DFT (r2SCAN) predicts that SrRhIrGe2 in P4/nmm has a Drude plasma energy ħΩ_p of 3.61 eV, an RMS Fermi velocity of 4.49 ×10⁵ m/s, a ρ_0λ product of 18.8 ×10⁻¹⁶ Ω m², a lowest plasma frequency ω_p of 1.72 eV, a maximum plasma frequency of 4.25 eV and a resistivity–mean free path product along the best axis of 13.9 ×10⁻¹⁶ Ω m².
DFT (r2SCAN) gives PdCu2Zn4 in I4/mmm an average QTAIM atomic volume of Pd of 17.9 Å3, an average QTAIM atomic volume of Cu of 13.5 Å3 and an average QTAIM atomic volume of Zn of 13.8 Å3.
DFT (r2SCAN) gives HfSiSe in P4/nmm a Drude plasma energy ħΩ_p of 3.45 eV, an RMS Fermi velocity of 7.45 ×10⁵ m/s, a ρ_0λ product of 33.4 ×10⁻¹⁶ Ω m², a lowest plasma frequency ω_p of 1.24 eV, a maximum plasma frequency of 4.13 eV and a resistivity–mean free path product along the best axis of 23.9 ×10⁻¹⁶ Ω m².
r2SCAN+U predicts that Ba2MnReO6 in Fm-3m has a mean Bader effective charge Q_B of Ba of 1.60 e, a mean Bader effective charge Q_B of Mn of 1.56 e, a mean Bader effective charge Q_B of Re of 2.80 e and a mean Bader effective charge Q_B of O of -1.26 e.
r2SCAN+U shifted to the HSE06 gap gives CaCoSnO4 in Imma an a-axis refractive index at 589 nm of 1.90, an index of refraction along b at a wavelength of 589 nm of 1.94 and an index of refraction for c-polarized light (589 nm) of 1.92.
DFT (r2SCAN) gives CaHf3N4 in P63/mmc a Drude plasma energy ħΩ_p of 4.63 eV, an RMS Fermi velocity of 7.00 ×10⁵ m/s, a ρ_0λ product of 16.8 ×10⁻¹⁶ Ω m², a lowest plasma frequency ω_p of 3.79 eV, a maximum plasma frequency of 4.99 eV and a resistivity–mean free path product along the best axis of 14.4 ×10⁻¹⁶ Ω m².
DFT (r2SCAN) gives Y2ZrRhPt2Zn3 in Amm2 a number of electrons in occupied 4d states per Y atom of 2.2, a mean energy of the filled yttrium 4d states measured from the Fermi level of -2.70 eV, a number of electrons in occupied 4d states per Zr atom of 3.0, a mean energy of the filled zirconium 4d states measured from the Fermi level of -2.79 eV, a number of electrons in occupied 4d states per Rh atom of 8.7 and a mean energy of the filled rhodium 4d states measured from the Fermi level of -2.56 eV.
DFT (r2SCAN) gives Sc4AsSe4 in I4/m an absolute value of the nuclear quadrupole coupling constant of arsenic of 60.7 MHz, an As NQR frequency ν_NQR (highest line) of 30.3 MHz, a principal component of the electric field gradient at the selenium site of -4.67 ×10²¹ V/m² and a quadrupole asymmetry parameter for selenium of 0.04.
DFT (r2SCAN) gives LiNpS2 in I41/amd a ΔE_hull of 36 meV per atom, a cohesive energy of 4.86 eV/atom, a crystallographic density D_x of 5.77 g/cc and a formation enthalpy with spin-orbit coupling of -1.848 eV/atom.
DFT (r2SCAN) predicts that V2W3Al in C2/m has a computed E_g (with SOC) of 0.00 eV.
DFT (r2SCAN) gives Zr6Pt2C in P21/c a first-neighbor distance r(Zr–C) of 2.29 Å and a first-neighbor distance r(Zr–Pt) of 2.68 Å.
DFT (r2SCAN) gives CaGaGe in P63/mmc a Fermi-level density of states of 0.24 per eV per atom.